Computed values

| compound | space group | functional | mean atomic volume [A^3/atom] |
|---|---|---|---|
| Sm2Zr2O5S2 | I4/mmm | r2SCAN | 17 |
| PbMn4Ge | P4/nmm | r2SCAN | 18 |
| AuLa6Te5 | P-3m1 | r2SCAN+D4 | 33 |
| Ce2Mn2C3 | C2/m | PBEsol | 13 |